* Tl2InUI6 in R3: HSE calculated band-gap energy 2.59 eV
* monoclinic N₄P₂Th in C2, No. 5: r²SCAN calculated minimum direct energy gap 2.49 eV, calculated electronic band gap Eg with SOC included 2.32 eV
* Sc2InSn in P4/mmm: r²SCAN mean imaginary dielectric constant ε₂ due to interband transitions at wavelengths of 800 to 2500 nm 19
* monoclinic CuGa₈Zn₂ in C2/m, No. 12: r²SCAN E_form 0.06 eV/atom